formula	symmetry	theory	result
Ba$_2$HOBr	Cmme	r²SCAN+rVV10	Br 4p orbital occupancy per atom 5.8; mean energy of the filled bromine 4p states measured from the valence band edge -2.50 eV
Ga$_3$Y$_2$Si	Pmm2	r2SCAN	bulk resistivity times mean free path along the axis where the product is largest 24.2 ×10⁻¹⁶ Ω m²
SrEuO$_2$H$_2$Br$_2$	Cm	r2SCAN	m$_h$* (∥ b) 39 mₑ
Zn$_3$Pd$_2$Mg$_2$	C2/m	r2SCAN	hyperbolic bandwidth 0.00 eV; average interband ε₂ between 800 and 2500 nm 34